Relaxed structures from a DFT study of these cases:
- a 2-atom Nb cluster on Cu(100)
- a single Nb adatom on Cu(100)
- a 3-atom Nb cluster on Cu(100)
- a 4-atom Nb cluster on Cu(100)
- a 5-atom Nb cluster on Cu(100)
- a 6-atom Nb cluster on Cu(100)

They can include metastable forms and reference structures, such as a clean host or a free molecule. Learned potentials proposed many of the starting structures, and made any amorphous part.

A slab (Cu80Nb3), relaxed in RPBE with the first 32 atoms held:
83
Lattice="10.3891 0 0 0 10.3891 0 0 0 26.409" pbc="T T F"
Cu 0 0 2.063
Cu 2.598 0 2.063
Cu 5.194 0 2.063
Cu 7.792 0 2.063
Cu 0 2.598 2.063
Cu 2.598 2.598 2.063
Cu 5.194 2.598 2.063
Cu 7.792 2.598 2.063
Cu 0 5.194 2.063
Cu 2.598 5.194 2.063
Cu 5.194 5.194 2.063
Cu 7.792 5.194 2.063
Cu 0 7.792 2.063
Cu 2.598 7.792 2.063
Cu 5.194 7.792 2.063
Cu 7.792 7.792 2.063
Cu 1.299 1.299 3.9
Cu 3.896 1.299 3.9
Cu 6.493 1.299 3.9
Cu 9.091 1.299 3.9
Cu 1.299 3.896 3.9
Cu 3.896 3.896 3.9
Cu 6.493 3.896 3.9
Cu 9.091 3.896 3.9
Cu 1.299 6.493 3.9
Cu 3.896 6.493 3.9
Cu 6.493 6.493 3.9
Cu 9.091 6.493 3.9
Cu 1.299 9.091 3.9
Cu 3.896 9.091 3.9
Cu 6.493 9.091 3.9
Cu 9.091 9.091 3.9
Cu 2.598 0 5.74
Cu 5.184 0.007 5.733
Cu 7.791 0.001 5.728
Cu 0.001 2.599 5.738
Cu 2.591 2.603 5.739
Cu 5.184 2.608 5.739
Cu 7.785 2.608 5.733
Cu 0.006 5.187 5.738
Cu 5.189 5.201 5.739
Cu 7.792 5.194 5.741
Cu 0.01 7.782 5.737
Cu 2.605 7.786 5.738
Cu 5.193 7.791 5.738
Cu 7.798 7.782 5.733
Cu 0.011 10.383 5.733
Cu 2.597 5.195 5.758
Cu 6.474 1.318 7.548
Cu 9.088 1.299 7.536
Cu 6.493 9.093 7.536
Cu 9.106 9.075 7.545
Cu 1.287 1.288 7.581
Cu 3.885 1.309 7.586
Cu 1.281 3.88 7.599
Cu 3.893 3.899 7.6
Cu 6.483 3.907 7.587
Cu 9.077 3.883 7.588
Cu 1.302 6.49 7.601
Cu 3.912 6.511 7.599
Cu 6.504 6.505 7.582
Cu 9.106 6.481 7.58
Cu 1.312 9.075 7.58
Cu 3.909 9.104 7.587
Cu 7.782 0.01 9.265
Cu 2.594 0.001 9.368
Cu 5.178 0.042 9.407
Cu 2.569 2.592 9.369
Cu 5.174 2.618 9.379
Cu 7.75 2.614 9.409
Cu 10.347 2.553 9.404
Cu 2.598 5.194 9.366
Cu 5.2 5.223 9.369
Cu 7.791 5.198 9.369
Cu 10.385 5.168 9.369
Cu 0.019 7.773 9.386
Cu 2.624 7.797 9.369
Cu 5.239 7.834 9.403
Cu 7.841 7.771 9.385
Cu 0.023 10.341 9.383
Nb 8.906 1.031 11.323
Nb 6.756 9.277 11.323
Nb 7.931 10.248 12.965

A slab (Cu80Nb3), relaxed in PBEsol with the first 32 atoms held:
83
Lattice="10.08 0 0 0 10.08 0 0 0 25.623" pbc="T T F"
Cu 0 0 2.002
Cu 2.52 0 2.002
Cu 5.04 0 2.002
Cu 7.56 0 2.002
Cu 0 2.52 2.002
Cu 2.52 2.52 2.002
Cu 5.04 2.52 2.002
Cu 7.56 2.52 2.002
Cu 0 5.04 2.002
Cu 2.52 5.04 2.002
Cu 5.04 5.04 2.002
Cu 7.56 5.04 2.002
Cu 0 7.56 2.002
Cu 2.52 7.56 2.002
Cu 5.04 7.56 2.002
Cu 7.56 7.56 2.002
Cu 1.26 1.26 3.783
Cu 3.78 1.26 3.783
Cu 6.3 1.26 3.783
Cu 8.82 1.26 3.783
Cu 1.26 3.78 3.783
Cu 3.78 3.78 3.783
Cu 6.3 3.78 3.783
Cu 8.82 3.78 3.783
Cu 1.26 6.3 3.783
Cu 3.78 6.3 3.783
Cu 6.3 6.3 3.783
Cu 8.82 6.3 3.783
Cu 1.26 8.82 3.783
Cu 3.78 8.82 3.783
Cu 6.3 8.82 3.783
Cu 8.82 8.82 3.783
Cu 2.52 0 5.57
Cu 5.03 0.006 5.564
Cu 7.56 0 5.56
Cu 0.002 2.522 5.568
Cu 2.514 2.525 5.569
Cu 5.03 2.53 5.567
Cu 7.554 2.53 5.563
Cu 0.005 5.033 5.568
Cu 2.52 5.04 5.586
Cu 5.035 5.046 5.569
Cu 7.56 5.04 5.571
Cu 0.009 7.551 5.567
Cu 2.527 7.555 5.568
Cu 5.038 7.558 5.568
Cu 7.565 7.55 5.563
Cu 0.01 10.075 5.563
Cu 6.282 1.278 7.324
Cu 8.822 1.263 7.315
Cu 6.297 8.818 7.315
Cu 8.837 8.803 7.324
Cu 1.251 1.251 7.359
Cu 3.767 1.272 7.359
Cu 1.246 3.767 7.373
Cu 3.777 3.783 7.375
Cu 6.288 3.793 7.359
Cu 8.809 3.77 7.361
Cu 1.263 6.298 7.376
Cu 3.793 6.314 7.373
Cu 6.31 6.309 7.359
Cu 8.834 6.286 7.356
Cu 1.274 8.806 7.356
Cu 3.79 8.831 7.361
Cu 7.557 0.003 8.985
Cu 2.52 0.001 9.099
Cu 5.018 0.044 9.12
Cu 2.496 2.515 9.098
Cu 5.023 2.537 9.108
Cu 7.516 2.542 9.12
Cu 10.047 2.487 9.126
Cu 2.52 5.04 9.092
Cu 7.56 5.04 9.099
Cu 10.075 5.018 9.098
Cu 5.045 5.064 9.098
Cu 0.016 7.544 9.111
Cu 7.605 7.534 9.109
Cu 2.543 7.565 9.098
Cu 5.073 7.593 9.127
Cu 0.027 10.036 9.109
Nb 8.641 1.055 10.984
Nb 6.505 8.999 10.985
Nb 7.629 10.011 12.587

A slab (Cu80Nb4), relaxed in r2SCAN+rVV10 with the first 32 atoms held:
84
Lattice="10.0709 0 0 0 10.0709 0 0 0 25.6" pbc="T T F"
Cu 0 0 2
Cu 2.518 0 2
Cu 5.035 0 2
Cu 7.553 0 2
Cu 0 2.518 2
Cu 2.518 2.518 2
Cu 5.035 2.518 2
Cu 7.553 2.518 2
Cu 0 5.035 2
Cu 2.518 5.035 2
Cu 5.035 5.035 2
Cu 7.553 5.035 2
Cu 0 7.553 2
Cu 2.518 7.553 2
Cu 5.035 7.553 2
Cu 7.553 7.553 2
Cu 1.259 1.259 3.78
Cu 3.777 1.259 3.78
Cu 6.294 1.259 3.78
Cu 8.812 1.259 3.78
Cu 1.259 3.777 3.78
Cu 3.777 3.777 3.78
Cu 6.294 3.777 3.78
Cu 8.812 3.777 3.78
Cu 1.259 6.294 3.78
Cu 3.777 6.294 3.78
Cu 6.294 6.294 3.78
Cu 8.812 6.294 3.78
Cu 1.259 8.812 3.78
Cu 3.777 8.812 3.78
Cu 6.294 8.812 3.78
Cu 8.812 8.812 3.78
Cu 2.517 0.004 5.566
Cu 5.037 0.002 5.56
Cu 7.551 0.002 5.562
Cu 10.066 0.006 5.569
Cu 2.518 2.518 5.559
Cu 5.037 2.515 5.564
Cu 7.553 2.518 5.552
Cu 10.069 2.521 5.563
Cu 2.519 5.031 5.566
Cu 5.04 5.03 5.57
Cu 7.556 5.033 5.563
Cu 10.069 5.033 5.56
Cu 2.518 7.553 5.575
Cu 5.04 7.553 5.566
Cu 7.553 7.553 5.558
Cu 10.067 7.554 5.566
Cu 1.269 1.268 7.347
Cu 8.794 1.278 7.331
Cu 3.767 3.768 7.347
Cu 6.313 3.758 7.332
Cu 1.248 6.283 7.334
Cu 3.786 6.284 7.341
Cu 6.303 6.304 7.347
Cu 1.249 8.822 7.341
Cu 3.787 8.824 7.335
Cu 8.803 8.802 7.346
Cu 6.283 1.247 7.359
Cu 3.776 1.255 7.355
Cu 1.26 3.781 7.355
Cu 8.824 3.789 7.359
Cu 8.814 6.293 7.353
Cu 6.292 8.813 7.353
Cu 10.022 0.052 9.035
Cu 5.084 4.984 9.035
Cu 2.518 7.553 8.993
Cu 2.538 0.049 9.149
Cu 0.003 2.533 9.087
Cu 2.518 2.518 9.107
Cu 5.032 2.502 9.088
Cu 7.553 2.518 9.076
Cu 0.007 5.042 9.137
Cu 2.497 4.986 9.149
Cu 7.567 5.04 9.089
Cu 10.018 7.529 9.141
Cu 5.088 7.577 9.142
Cu 7.553 7.553 9.109
Cu 5.029 10.064 9.137
Cu 7.54 10.067 9.089
Nb 3.927 6.169 11.02
Nb 1.109 8.938 11.019
Nb 1.536 6.577 11.218
Nb 3.501 8.529 11.217

A slab (Cu80Nb4), relaxed in r2SCAN+rVV10 with the first 32 atoms held:
84
Lattice="10.0709 0 0 0 10.0709 0 0 0 25.6" pbc="T T F"
Cu 0 0 2
Cu 2.518 0 2
Cu 5.035 0 2
Cu 7.553 0 2
Cu 0 2.518 2
Cu 2.518 2.518 2
Cu 5.035 2.518 2
Cu 7.553 2.518 2
Cu 0 5.035 2
Cu 2.518 5.035 2
Cu 5.035 5.035 2
Cu 7.553 5.035 2
Cu 0 7.553 2
Cu 2.518 7.553 2
Cu 5.035 7.553 2
Cu 7.553 7.553 2
Cu 1.259 1.259 3.78
Cu 3.777 1.259 3.78
Cu 6.294 1.259 3.78
Cu 8.812 1.259 3.78
Cu 1.259 3.777 3.78
Cu 3.777 3.777 3.78
Cu 6.294 3.777 3.78
Cu 8.812 3.777 3.78
Cu 1.259 6.294 3.78
Cu 3.777 6.294 3.78
Cu 6.294 6.294 3.78
Cu 8.812 6.294 3.78
Cu 1.259 8.812 3.78
Cu 3.777 8.812 3.78
Cu 6.294 8.812 3.78
Cu 8.812 8.812 3.78
Cu 0.003 0 5.564
Cu 2.517 0.004 5.561
Cu 0.005 2.523 5.567
Cu 2.522 2.527 5.558
Cu 5.035 2.517 5.569
Cu 7.553 2.521 5.564
Cu 0.01 5.039 5.559
Cu 2.514 5.031 5.572
Cu 5.035 5.032 5.563
Cu 7.557 5.035 5.562
Cu 2.514 7.552 5.562
Cu 5.035 7.553 5.574
Cu 7.548 7.55 5.565
Cu 10.069 7.552 5.569
Cu 5.032 10.066 5.565
Cu 7.548 10.066 5.563
Cu 6.286 1.246 7.339
Cu 1.273 1.276 7.342
Cu 3.774 1.257 7.348
Cu 8.815 1.262 7.321
Cu 6.303 3.774 7.349
Cu 8.829 3.791 7.344
Cu 3.765 6.282 7.341
Cu 6.304 6.283 7.347
Cu 8.811 6.293 7.349
Cu 1.256 8.82 7.347
Cu 3.764 8.821 7.346
Cu 8.798 8.804 7.339
Cu 1.262 3.78 7.376
Cu 3.784 3.772 7.362
Cu 1.256 6.301 7.362
Cu 6.291 8.809 7.368
Cu 4.996 7.513 9.035
Cu 0.024 0.046 9.078
Cu 2.486 0.001 9.111
Cu 7.576 0.024 9.069
Cu 0.009 2.526 9.104
Cu 2.54 2.512 9.098
Cu 5.056 2.524 9.098
Cu 7.598 2.542 9.081
Cu 2.524 5.04 9.094
Cu 5.046 5.03 9.102
Cu 7.556 5.005 9.112
Cu 10.067 5.057 9.098
Cu 0.007 7.574 9.098
Cu 2.513 7.563 9.101
Cu 4.931 0.015 9.165
Cu 7.569 7.451 9.167
Nb 6.453 1.211 11.036
Nb 8.768 8.974 11.035
Nb 6.159 8.678 11.06
Nb 7.466 9.982 12.828

A slab (Cu80Nb4), relaxed in RPBE with the first 32 atoms held:
84
Lattice="10.3891 0 0 0 10.3891 0 0 0 26.409" pbc="T T F"
Cu 0 0 2.063
Cu 2.598 0 2.063
Cu 5.194 0 2.063
Cu 7.792 0 2.063
Cu 0 2.598 2.063
Cu 2.598 2.598 2.063
Cu 5.194 2.598 2.063
Cu 7.792 2.598 2.063
Cu 0 5.194 2.063
Cu 2.598 5.194 2.063
Cu 5.194 5.194 2.063
Cu 7.792 5.194 2.063
Cu 0 7.792 2.063
Cu 2.598 7.792 2.063
Cu 5.194 7.792 2.063
Cu 7.792 7.792 2.063
Cu 1.299 1.299 3.9
Cu 3.896 1.299 3.9
Cu 6.493 1.299 3.9
Cu 9.091 1.299 3.9
Cu 1.299 3.896 3.9
Cu 3.896 3.896 3.9
Cu 6.493 3.896 3.9
Cu 9.091 3.896 3.9
Cu 1.299 6.493 3.9
Cu 3.896 6.493 3.9
Cu 6.493 6.493 3.9
Cu 9.091 6.493 3.9
Cu 1.299 9.091 3.9
Cu 3.896 9.091 3.9
Cu 6.493 9.091 3.9
Cu 9.091 9.091 3.9
Cu 2.597 0.006 5.737
Cu 5.197 0.003 5.732
Cu 7.789 0.002 5.736
Cu 10.384 0.005 5.74
Cu 2.598 2.597 5.732
Cu 5.196 2.595 5.736
Cu 7.792 2.597 5.727
Cu 10.388 2.6 5.736
Cu 2.598 5.189 5.737
Cu 5.2 5.189 5.74
Cu 7.795 5.193 5.736
Cu 10.387 5.192 5.732
Cu 2.598 7.792 5.743
Cu 5.2 7.792 5.737
Cu 7.792 7.792 5.732
Cu 10.384 7.792 5.736
Cu 1.31 1.302 7.573
Cu 3.893 1.289 7.583
Cu 6.479 1.284 7.584
Cu 9.076 1.313 7.558
Cu 1.302 3.905 7.583
Cu 3.885 3.893 7.574
Cu 6.508 3.882 7.559
Cu 9.105 3.911 7.584
Cu 1.29 6.484 7.557
Cu 3.903 6.487 7.562
Cu 6.497 6.504 7.573
Cu 9.099 6.495 7.581
Cu 1.292 9.097 7.562
Cu 3.905 9.1 7.558
Cu 6.485 9.089 7.582
Cu 9.087 9.08 7.573
Cu 10.345 0.044 9.315
Cu 7.792 2.597 9.341
Cu 5.239 5.151 9.315
Cu 2.597 7.792 9.266
Cu 2.617 0.045 9.438
Cu 0.004 2.612 9.351
Cu 2.597 2.597 9.368
Cu 5.191 2.583 9.352
Cu 2.578 5.15 9.438
Cu 0.013 5.207 9.417
Cu 7.807 5.199 9.352
Cu 5.242 7.814 9.434
Cu 7.792 7.792 9.368
Cu 10.341 7.77 9.433
Cu 5.182 10.377 9.417
Cu 7.778 10.385 9.352
Nb 4.014 6.389 11.332
Nb 1.181 9.194 11.331
Nb 1.61 6.811 11.539
Nb 3.585 8.772 11.539

A slab (Cu80Nb4), relaxed in PBEsol with the first 32 atoms held:
84
Lattice="10.08 0 0 0 10.08 0 0 0 25.623" pbc="T T F"
Cu 0 0 2.002
Cu 2.52 0 2.002
Cu 5.04 0 2.002
Cu 7.56 0 2.002
Cu 0 2.52 2.002
Cu 2.52 2.52 2.002
Cu 5.04 2.52 2.002
Cu 7.56 2.52 2.002
Cu 0 5.04 2.002
Cu 2.52 5.04 2.002
Cu 5.04 5.04 2.002
Cu 7.56 5.04 2.002
Cu 0 7.56 2.002
Cu 2.52 7.56 2.002
Cu 5.04 7.56 2.002
Cu 7.56 7.56 2.002
Cu 1.26 1.26 3.783
Cu 3.78 1.26 3.783
Cu 6.3 1.26 3.783
Cu 8.82 1.26 3.783
Cu 1.26 3.78 3.783
Cu 3.78 3.78 3.783
Cu 6.3 3.78 3.783
Cu 8.82 3.78 3.783
Cu 1.26 6.3 3.783
Cu 3.78 6.3 3.783
Cu 6.3 6.3 3.783
Cu 8.82 6.3 3.783
Cu 1.26 8.82 3.783
Cu 3.78 8.82 3.783
Cu 6.3 8.82 3.783
Cu 8.82 8.82 3.783
Cu 2.519 0.004 5.568
Cu 5.041 0.002 5.562
Cu 7.557 0.002 5.565
Cu 10.075 0.005 5.571
Cu 2.52 2.52 5.562
Cu 5.041 2.517 5.566
Cu 7.56 2.52 5.555
Cu 10.079 2.523 5.566
Cu -0.001 5.038 5.562
Cu 2.521 5.036 5.569
Cu 5.045 5.035 5.571
Cu 7.563 5.038 5.565
Cu 2.52 7.56 5.577
Cu 5.044 7.559 5.568
Cu 7.56 7.56 5.562
Cu 10.076 7.561 5.568
Cu 1.269 1.268 7.349
Cu 8.802 1.278 7.333
Cu 3.771 3.772 7.35
Cu 6.319 3.762 7.333
Cu 1.249 6.288 7.338
Cu 3.791 6.289 7.343
Cu 6.308 6.308 7.349
Cu 1.249 8.831 7.343
Cu 3.791 8.832 7.338
Cu 8.812 8.812 7.349
Cu 6.287 1.247 7.361
Cu 3.779 1.255 7.357
Cu 1.261 3.785 7.357
Cu 8.834 3.793 7.361
Cu 8.825 6.3 7.355
Cu 6.295 8.82 7.355
Cu 10.027 0.053 9.041
Cu 5.093 4.987 9.041
Cu 2.52 7.56 8.992
Cu 0.004 2.537 9.086
Cu 2.52 2.52 9.105
Cu 5.036 2.503 9.086
Cu 7.56 2.52 9.073
Cu 0.01 5.048 9.142
Cu 7.578 5.044 9.086
Cu 10.026 7.538 9.147
Cu 5.095 7.582 9.147
Cu 7.56 7.56 9.104
Cu 5.03 10.072 9.142
Cu 7.543 10.076 9.086
Cu 2.539 0.051 9.152
Cu 2.501 4.988 9.153
Nb 3.921 6.175 11.001
Nb 1.119 8.945 11.001
Nb 1.543 6.591 11.197
Nb 3.496 8.529 11.197

A slab (Cu80Nb4), relaxed in RPBE with the first 32 atoms held:
84
Lattice="10.3891 0 0 0 10.3891 0 0 0 26.409" pbc="T T F"
Cu 0 0 2.063
Cu 2.598 0 2.063
Cu 5.194 0 2.063
Cu 7.792 0 2.063
Cu 0 2.598 2.063
Cu 2.598 2.598 2.063
Cu 5.194 2.598 2.063
Cu 7.792 2.598 2.063
Cu 0 5.194 2.063
Cu 2.598 5.194 2.063
Cu 5.194 5.194 2.063
Cu 7.792 5.194 2.063
Cu 0 7.792 2.063
Cu 2.598 7.792 2.063
Cu 5.194 7.792 2.063
Cu 7.792 7.792 2.063
Cu 1.299 1.299 3.9
Cu 3.896 1.299 3.9
Cu 6.493 1.299 3.9
Cu 9.091 1.299 3.9
Cu 1.299 3.896 3.9
Cu 3.896 3.896 3.9
Cu 6.493 3.896 3.9
Cu 9.091 3.896 3.9
Cu 1.299 6.493 3.9
Cu 3.896 6.493 3.9
Cu 6.493 6.493 3.9
Cu 9.091 6.493 3.9
Cu 1.299 9.091 3.9
Cu 3.896 9.091 3.9
Cu 6.493 9.091 3.9
Cu 9.091 9.091 3.9
Cu 0.003 0.001 5.735
Cu 2.597 0.003 5.734
Cu 0.005 2.602 5.74
Cu 2.601 2.606 5.731
Cu 5.196 2.596 5.741
Cu 7.793 2.601 5.735
Cu 0.009 5.198 5.731
Cu 2.593 5.19 5.747
Cu 5.194 5.191 5.736
Cu 7.794 5.194 5.734
Cu 2.593 7.791 5.736
Cu 5.194 7.792 5.747
Cu 7.786 7.789 5.737
Cu 10.387 7.793 5.741
Cu 5.192 10.384 5.737
Cu 7.788 10.385 5.734
Cu 1.31 1.311 7.572
Cu 3.899 1.296 7.574
Cu 6.489 1.283 7.565
Cu 9.093 1.301 7.551
Cu 1.301 3.898 7.599
Cu 3.906 3.887 7.589
Cu 6.502 3.888 7.577
Cu 9.103 3.906 7.572
Cu 1.29 6.503 7.588
Cu 3.886 6.483 7.57
Cu 6.502 6.487 7.575
Cu 9.087 6.497 7.573
Cu 1.29 9.1 7.576
Cu 3.889 9.1 7.574
Cu 6.494 9.092 7.593
Cu 9.074 9.086 7.564
Cu 5.161 7.759 9.32
Cu 0.02 0.04 9.369
Cu 2.574 0 9.371
Cu 7.822 0.03 9.35
Cu 0.011 2.608 9.37
Cu 2.622 2.591 9.365
Cu 5.223 2.592 9.384
Cu 7.832 2.616 9.37
Cu 2.599 5.197 9.361
Cu 5.202 5.185 9.365
Cu 7.792 5.173 9.371
Cu 10.382 5.219 9.364
Cu 2.586 7.799 9.363
Cu 10.384 7.82 9.383
Cu 5.094 0.018 9.456
Cu 7.809 7.692 9.456
Nb 6.687 1.192 11.377
Nb 6.398 8.996 11.384
Nb 8.985 9.284 11.375
Nb 7.683 10.278 13.233

A slab (Cu80Nb4), relaxed in PBEsol with the first 32 atoms held:
84
Lattice="10.08 0 0 0 10.08 0 0 0 25.623" pbc="T T F"
Cu 0 0 2.002
Cu 2.52 0 2.002
Cu 5.04 0 2.002
Cu 7.56 0 2.002
Cu 0 2.52 2.002
Cu 2.52 2.52 2.002
Cu 5.04 2.52 2.002
Cu 7.56 2.52 2.002
Cu 0 5.04 2.002
Cu 2.52 5.04 2.002
Cu 5.04 5.04 2.002
Cu 7.56 5.04 2.002
Cu 0 7.56 2.002
Cu 2.52 7.56 2.002
Cu 5.04 7.56 2.002
Cu 7.56 7.56 2.002
Cu 1.26 1.26 3.783
Cu 3.78 1.26 3.783
Cu 6.3 1.26 3.783
Cu 8.82 1.26 3.783
Cu 1.26 3.78 3.783
Cu 3.78 3.78 3.783
Cu 6.3 3.78 3.783
Cu 8.82 3.78 3.783
Cu 1.26 6.3 3.783
Cu 3.78 6.3 3.783
Cu 6.3 6.3 3.783
Cu 8.82 6.3 3.783
Cu 1.26 8.82 3.783
Cu 3.78 8.82 3.783
Cu 6.3 8.82 3.783
Cu 8.82 8.82 3.783
Cu 0.002 0 5.566
Cu 2.519 0.004 5.564
Cu 0.005 2.525 5.569
Cu 2.524 2.529 5.561
Cu 5.04 2.518 5.571
Cu 7.56 2.522 5.566
Cu 0.009 5.044 5.561
Cu 2.516 5.036 5.574
Cu 5.04 5.036 5.566
Cu 7.563 5.039 5.565
Cu 2.516 7.56 5.565
Cu 5.04 7.56 5.577
Cu 7.555 7.557 5.568
Cu 10.078 7.56 5.571
Cu 5.037 10.075 5.569
Cu 7.555 10.075 5.566
Cu 6.291 1.247 7.342
Cu 1.273 1.276 7.344
Cu 8.823 1.263 7.325
Cu 8.836 3.793 7.345
Cu 3.768 6.288 7.342
Cu 8.806 8.811 7.343
Cu 3.78 1.259 7.352
Cu 1.264 3.784 7.374
Cu 3.788 3.774 7.363
Cu 6.309 3.774 7.352
Cu 1.254 6.308 7.363
Cu 6.31 6.289 7.351
Cu 8.818 6.3 7.353
Cu 1.254 8.829 7.352
Cu 3.769 8.83 7.351
Cu 6.296 8.816 7.372
Cu 4.998 7.519 9.04
Cu 0.023 0.048 9.085
Cu 2.487 0.002 9.109
Cu 7.583 0.024 9.066
Cu 0.011 2.531 9.099
Cu 2.542 2.516 9.094
Cu 5.062 2.526 9.107
Cu 7.608 2.543 9.086
Cu 2.525 5.045 9.09
Cu 5.05 5.033 9.098
Cu 7.562 5.006 9.109
Cu 10.076 5.061 9.095
Cu 0.005 7.582 9.107
Cu 2.513 7.569 9.098
Cu 4.936 0.018 9.176
Cu 7.577 7.456 9.178
Nb 6.467 1.209 11.022
Nb 6.171 8.693 11.034
Nb 8.77 8.988 11.021
Nb 7.457 9.976 12.813

A slab (Cu80Nb5), relaxed in r2SCAN+rVV10 with the first 32 atoms held:
85
Lattice="10.0709 0 0 0 10.0709 0 0 0 25.6" pbc="T T F"
Cu 0 0 2
Cu 2.518 0 2
Cu 5.035 0 2
Cu 7.553 0 2
Cu 0 2.518 2
Cu 2.518 2.518 2
Cu 5.035 2.518 2
Cu 7.553 2.518 2
Cu 0 5.035 2
Cu 2.518 5.035 2
Cu 5.035 5.035 2
Cu 7.553 5.035 2
Cu 0 7.553 2
Cu 2.518 7.553 2
Cu 5.035 7.553 2
Cu 7.553 7.553 2
Cu 1.259 1.259 3.78
Cu 3.777 1.259 3.78
Cu 6.294 1.259 3.78
Cu 8.812 1.259 3.78
Cu 1.259 3.777 3.78
Cu 3.777 3.777 3.78
Cu 6.294 3.777 3.78
Cu 8.812 3.777 3.78
Cu 1.259 6.294 3.78
Cu 3.777 6.294 3.78
Cu 6.294 6.294 3.78
Cu 8.812 6.294 3.78
Cu 1.259 8.812 3.78
Cu 3.777 8.812 3.78
Cu 6.294 8.812 3.78
Cu 8.812 8.812 3.78
Cu 0.013 0.008 5.566
Cu 2.52 0.006 5.559
Cu 5.035 0.008 5.564
Cu 7.559 0.007 5.558
Cu 0.01 2.515 5.575
Cu 2.514 2.518 5.57
Cu 5.031 2.51 5.565
Cu 7.556 2.51 5.571
Cu 0.012 5.024 5.555
Cu 2.512 5.038 5.567
Cu 5.015 5.024 5.56
Cu 7.546 5.021 5.566
Cu 0.013 7.562 5.555
Cu 2.516 7.559 5.567
Cu 5.019 7.56 5.563
Cu 7.553 7.556 5.565
Cu 6.281 3.748 7.34
Cu 6.25 6.28 7.293
Cu 8.841 6.273 7.279
Cu 3.768 8.835 7.343
Cu 6.294 8.832 7.325
Cu 8.837 8.828 7.322
Cu 1.282 1.257 7.365
Cu 3.802 1.255 7.375
Cu 6.303 1.251 7.369
Cu 8.815 1.26 7.36
Cu 1.25 3.799 7.374
Cu 3.764 3.768 7.353
Cu 8.816 3.765 7.359
Cu 1.25 6.308 7.361
Cu 3.758 6.298 7.358
Cu 1.262 8.812 7.374
Cu 7.595 7.502 8.942
Cu 7.509 5.054 9.01
Cu 0.023 0.008 9.108
Cu 2.547 0.001 9.104
Cu 0.037 2.511 9.094
Cu 2.537 2.522 9.1
Cu 5.044 2.508 9.148
Cu 2.496 5.047 9.121
Cu 4.965 4.996 9.108
Cu 2.496 7.549 9.122
Cu 4.986 7.62 9.069
Cu 7.592 10.054 9.129
Cu 5.082 0.008 9.185
Cu 7.545 2.458 9.167
Cu 0.007 5.12 9.168
Cu 10.046 7.572 9.155
Nb 6.716 8.421 11.04
Nb 8.834 3.813 11.055
Nb 6.531 3.985 11.172
Nb 8.359 6.261 11.245
Nb 5.636 6.409 11.24

A slab (Cu80Nb5), relaxed in r2SCAN+rVV10 with the first 32 atoms held:
85
Lattice="10.0709 0 0 0 10.0709 0 0 0 25.6" pbc="T T F"
Cu 0 0 2
Cu 2.518 0 2
Cu 5.035 0 2
Cu 7.553 0 2
Cu 0 2.518 2
Cu 2.518 2.518 2
Cu 5.035 2.518 2
Cu 7.553 2.518 2
Cu 0 5.035 2
Cu 2.518 5.035 2
Cu 5.035 5.035 2
Cu 7.553 5.035 2
Cu 0 7.553 2
Cu 2.518 7.553 2
Cu 5.035 7.553 2
Cu 7.553 7.553 2
Cu 1.259 1.259 3.78
Cu 3.777 1.259 3.78
Cu 6.294 1.259 3.78
Cu 8.812 1.259 3.78
Cu 1.259 3.777 3.78
Cu 3.777 3.777 3.78
Cu 6.294 3.777 3.78
Cu 8.812 3.777 3.78
Cu 1.259 6.294 3.78
Cu 3.777 6.294 3.78
Cu 6.294 6.294 3.78
Cu 8.812 6.294 3.78
Cu 1.259 8.812 3.78
Cu 3.777 8.812 3.78
Cu 6.294 8.812 3.78
Cu 8.812 8.812 3.78
Cu 2.511 0.007 5.571
Cu 10.068 0.001 5.567
Cu 0 2.518 5.565
Cu 2.517 2.521 5.567
Cu 5.035 2.518 5.558
Cu 7.554 2.515 5.567
Cu 0.003 5.035 5.567
Cu 2.522 5.039 5.576
Cu 5.043 5.041 5.556
Cu 7.56 5.029 5.571
Cu 7.548 7.546 5.556
Cu 0 7.553 5.558
Cu 2.523 7.56 5.556
Cu 5.035 7.553 5.563
Cu 5.028 10.066 5.556
Cu 7.55 10.067 5.576
Cu 3.773 1.266 7.349
Cu 6.271 1.258 7.335
Cu 3.8 3.778 7.335
Cu 6.298 3.77 7.349
Cu 1.26 6.318 7.335
Cu 3.802 6.32 7.337
Cu 8.819 6.291 7.349
Cu 1.252 8.815 7.349
Cu 6.269 8.786 7.337
Cu 8.811 8.789 7.334
Cu 1.249 1.269 7.354
Cu 8.811 1.258 7.355
Cu 1.26 3.778 7.355
Cu 8.822 3.766 7.354
Cu 6.309 6.28 7.363
Cu 3.762 8.827 7.362
Cu 2.573 5.09 9.027
Cu 7.498 10.016 9.026
Cu 2.494 0.024 9.098
Cu 5.016 0.006 9.099
Cu 0 2.518 9.101
Cu 2.592 2.549 9.132
Cu 5.035 2.518 9.121
Cu 7.478 2.487 9.133
Cu 5.056 5.03 9.099
Cu 7.577 5.012 9.098
Cu 0.031 5.11 9.132
Cu 7.559 7.533 9.099
Cu 0 7.553 9.121
Cu 2.512 7.573 9.099
Cu 5.036 7.553 9.094
Cu 10.041 9.996 9.132
Nb 8.622 1.068 11.082
Nb 1.132 1.386 11.144
Nb 8.94 3.65 11.144
Nb 1.447 3.965 11.083
Nb 10.066 2.512 13.028
